HSE06-D3(BJ)//r2SCAN+rVV10 gives the reaction Al(Me2amd)* + 2 F* → Al vacancy + AlF2(Me2amd)(g) (Me2amd = N,N'-dimethylacetamidinate) at a top Al atom (originally bonded to 2 O and 2 F) on a-Al<sub>2</sub>O<sub>3</sub> surface, F surface density 7.2 nm⁻² (1.11 nm² cell) (remark: not checked against measurements; one patch of a glass that a learned potential made; the surface is metastable, as it has a lower form) an etch product desorption energy of 3.14 eV.
HSE06-D3(BJ)//r2SCAN+rVV10 predicts that the reaction Hf(NMe2)3* + F* → Hf vacancy + HfF(NMe2)3(g) at a top Hf atom (originally bonded to 6 F) on HfF<sub>4</sub>(100) surface (1.52 nm² cell) (remark: not checked against measurements; a state may be metastable) has an etch product desorption energy of 2.79 eV.
ωB97M-V//r2SCAN+rVV10 predicts that the reaction Ni(hfac)* + Cl* → NiCl(hfac)(g) at the added Ni atom (originally bonded to 4 Cl) on NiCl<sub>2</sub>(10-14) + 1 NiCl<sub>2</sub> unit (1.44 nm² cell) (remark: not checked against measurements) has an etch product desorption energy of 1.96 eV.
rev-vdW-DF2//r2SCAN+rVV10 gives the reaction FeH* + Cl* → Fe vacancy + FeHCl(g) at a top Fe atom (originally bonded to 5 Cl) on FeCl<sub>2</sub>(10-14) surface (1.50 nm² cell) (remark: not checked against measurements; a structure isn't fully relaxed; includes a rearrangement of the surface; its electronic state is in doubt; the vacancy's form may be peculiar to r2SCAN+rVV10) an etch product desorption energy of 1.81 eV.
HSE06-D3(BJ)//r2SCAN+rVV10 gives the reaction Hf(HCOO)* + 3 F* → Hf vacancy + HfF3(HCOO)(g) at a top Hf atom (originally bonded to 5 F and 1 O) on a-HfO<sub>2</sub> surface, F surface density 6.7 nm⁻² (1.19 nm² cell) (remark: not checked against measurements; one patch of a glass that a learned potential made; the surface is metastable, as it has a lower form) an etch product desorption energy of 4.40 eV.
RPBE//r2SCAN+rVV10 gives the reaction HfBr2* + 2 F* → Hf vacancy + HfF2Br2(g) at a top Hf atom (originally bonded to 6 F) on amorphous-phase HfF<sub>4</sub> (1.39 nm² cell) (remark: not checked against measurements; one site of one small amorphous model) an etch product desorption energy of 0.28 eV.
HSE06-D3(BJ)//r2SCAN+rVV10 gives the reaction La(PMe3)2* + 3 Cl* → La vacancy + LaCl3(PMe3)2(g) at a top La atom (originally bonded to 8 Cl) on LaCl<sub>3</sub>(10-10) surface (1.96 nm² cell) (remark: not checked against measurements; a state may be metastable) an etch product desorption energy of 4.19 eV.
r2SCAN+rVV10 gives the reaction Li* + F* → Li vacancy + LiF(g) at a top Li atom (originally bonded to 5 F) on LiF(100) (1.18 nm² cell) (remark: not checked against measurements) an etch product desorption energy of 4.18 eV.
HSE06-D3(BJ)//r2SCAN+rVV10 predicts that the reaction In(CH3)* + 2 F* → In vacancy + InF2(CH3)(g) at a top In atom (originally bonded to 6 F) on InF<sub>3</sub>(01-12) surface (1.17 nm² cell) (remark: not checked against measurements) has an etch product desorption energy of 3.69 eV.
rev-vdW-DF2//r2SCAN+rVV10 gives the reaction InBr* + 2 F* → In vacancy + InF2Br(g) at a top In atom (originally bonded to 3 O and 3 F) on fluorinated bixbyite In2O3(111), with 3.4 F per nm² (1.78 nm² cell) (remark: not checked against measurements) an etch product desorption energy of 5.22 eV.
r2SCAN+rVV10 gives the reaction Rh(HCOO)3* → Rh(HCOO)3(g) at the added Rh atom (originally bonded to 3 Rh) on Rh(111) (one adatom) (1.55 nm² cell) (remark: not checked against measurements; a state may be metastable; r2SCAN+rVV10's magnetism here may be an artefact) an etch product desorption energy of 3.85 eV.
HSE06-D3(BJ)//r2SCAN+rVV10 gives the reaction Al(hfac)3* → Al vacancy + Al(hfac)3(g) at a top Al atom (originally bonded to 5 F) on amorphous-phase AlF<sub>3</sub> (1.39 nm² cell) (remark: not checked against measurements; a state may be metastable; crowded by its periodic images; one site of one small amorphous model) an etch product desorption energy of 2.24 eV.
ωB97M-V//r2SCAN+rVV10 gives the reaction Ga(TMEDA)* + 3 F* → Ga vacancy + GaF3(TMEDA)(g) (TMEDA = tetramethylethylenediamine) at a top Ga atom (originally bonded to 3 F and 2 O) on fluorinated β-Ga<sub>2</sub>O<sub>3</sub>(010) with 11.6 F/nm² (1.37 nm² cell) (remark: not checked against measurements; the surface is metastable, as it has a lower form) an etch product desorption energy of 5.52 eV.
HSE06-D3(BJ)//r2SCAN+rVV10 predicts that the reaction Co(Me2amd)2* → Co(Me2amd)2(g) (Me2amd = N,N'-dimethylacetamidinate) at the added Co atom (originally bonded to 4 Cl) on CoCl<sub>2</sub>(10-14) + 1 CoCl<sub>2</sub> unit (1.49 nm² cell) (remark: not checked against measurements; another spin state is close in energy) has an etch product desorption energy of 2.35 eV.
ωB97M-V//r2SCAN+rVV10 gives the reaction Sn* + 4 F* → Sn vacancy + SnF4(g) at a top Sn atom (originally bonded to 6 F) on SnF<sub>4</sub>(001) surface (1.65 nm² cell) (remark: not checked against measurements) an etch product desorption energy of 4.30 eV.
HSE06-D3(BJ)//r2SCAN+rVV10 gives the reaction ScCl* + 2 F* → Sc vacancy + ScF2Cl(g) at a top Sc atom (originally bonded to 6 F) on sixfold-coordinated site on ScF<sub>3</sub>(100) (1.62 nm² cell) (remark: not checked against measurements; includes a rearrangement of the surface; the vacancy's form may be peculiar to r2SCAN+rVV10) an etch product desorption energy of 5.09 eV.
rev-vdW-DF2//r2SCAN+rVV10 gives the reaction Mg(hfac)2* → Mg vacancy + Mg(hfac)2(g) at a top Mg atom (originally bonded to 5 Cl) on MgCl2(10-14) (1.56 nm² cell) (remark: not checked against measurements) an etch product desorption energy of 1.91 eV.
ωB97M-V//r2SCAN+rVV10 predicts that the reaction Ga(hfac)2* + F* → Ga vacancy + GaF(hfac)2(g) at a top Ga atom (originally bonded to 5 F) on amorphous-phase GaF<sub>3</sub> (1.39 nm² cell) (remark: not checked against measurements; crowded by its periodic images; one site of one small amorphous model) has an etch product desorption energy of 2.71 eV.
RPBE//r2SCAN+rVV10 gives the reaction Cu(HCOO)* + H* (on O) → Cu vacancy holding 1 H + Cu(HCOO)(g) at a top Cu atom (originally bonded to 1 O) on bare Cu<sub>2</sub>O(111) surface (1.24 nm² cell) (remark: not checked against measurements; its electronic state is in doubt) an etch product desorption energy of 2.33 eV.
HSE06-D3(BJ)//r2SCAN+rVV10 predicts that the reaction ZrH* + 3 F* → Zr vacancy + ZrHF3(g) at a top Zr atom (originally bonded to 6 F) on (100) surface of β-ZrF<sub>4</sub> (1.54 nm² cell) (remark: not checked against measurements) has an etch product desorption energy of 3.07 eV.
RPBE//r2SCAN+rVV10 gives the reaction La(CH3COO)* + 2 F* → La vacancy + LaF2(CH3COO)(g) at a top La atom (originally bonded to 9 F) on LaF<sub>3</sub>(0001) surface (1.33 nm² cell) (remark: not checked against measurements) an etch product desorption energy of 2.58 eV.
rev-vdW-DF2//r2SCAN+rVV10 predicts that the reaction Zn(TMEDA)* + 2 Cl* → Zn vacancy + ZnCl2(TMEDA)(g) (TMEDA = tetramethylethylenediamine) at a top Zn atom (originally bonded to 4 Cl) on δ-ZnCl<sub>2</sub> cut to expose its (100) plane (1.82 nm² cell) (remark: not checked against measurements) has an etch product desorption energy of 1.48 eV.
HSE06-D3(BJ)//r2SCAN+rVV10 gives the reaction Zn(Me2amd)* + F* → Zn vacancy + ZnF(Me2amd)(g) (Me2amd = N,N'-dimethylacetamidinate) at a top Zn atom (originally bonded to 4 F and 1 O) on fluorinated wurtzite ZnO(10-10), with 11.9 F per nm² (1.34 nm² cell) (remark: not checked against measurements; the surface is metastable, as it has a lower form) an etch product desorption energy of 2.88 eV.
ωB97M-V//r2SCAN+rVV10 predicts that the reaction Ti(acac)4* + 4 H* (on O) → Ti vacancy holding 4 H + Ti(acac)4(g) at a top Ti atom (originally bonded to 5 O) on bare anatase TiO2(101) (1.55 nm² cell) (remark: not checked against measurements; crowded by its periodic images) has an etch product desorption energy of 3.63 eV.
ωB97M-V//r2SCAN+rVV10 predicts that the reaction Y(C2H5)* + 2 F* → Y vacancy + YF2(C2H5)(g) at a top Y atom (originally bonded to 8 F) on YF<sub>3</sub>(010) surface (1.66 nm² cell) (remark: not checked against measurements) has an etch product desorption energy of 6.48 eV.
rev-vdW-DF2//r2SCAN+rVV10 predicts that the reaction Mg(NMe2)* + F* → Mg vacancy + MgF(NMe2)(g) at a top Mg atom (originally bonded to 5 F) on MgF<sub>2</sub>(110) surface (1.58 nm² cell) (remark: not checked against measurements) has an etch product desorption energy of 4.39 eV.